Formula  Symmetry  Functional  Result
rhombohedral Sc2MgAu4Sn  No. 166  r2SCAN  Sc 3d partial density of states at the Fermi level per eV per Sc atom 0.99; Au 5d partial density of states at the Fermi level per eV per Au atom 0.075; Sn 5s partial density of states at the Fermi level per eV per Sn atom 0.020; Sn 5p partial density of states at the Fermi level per eV per Sn atom 0.28
hexagonal CaVB4  No. 191  r2SCAN  Ca 3d partial density of states at the Fermi level per eV per Ca atom 0.70; V 3d partial density of states at the Fermi level per eV per V atom 1.03; B 2p partial density of states at the Fermi level per eV per B atom 0.12
tetragonal LiGe  No. 141  r2SCAN  Ge 4s partial density of states at the Fermi level per eV per Ge atom 0.041; Ge 4p partial density of states at the Fermi level per eV per Ge atom 0.34
monoclinic Ag8ZnGa2  No. 12  r2SCAN  Ag 4d partial density of states at the Fermi level per eV per Ag atom 0.042; Zn 3d partial density of states at the Fermi level per eV per Zn atom 0.004; Ga 4s partial density of states at the Fermi level per eV per Ga atom 0.087; Ga 4p partial density of states at the Fermi level per eV per Ga atom 0.46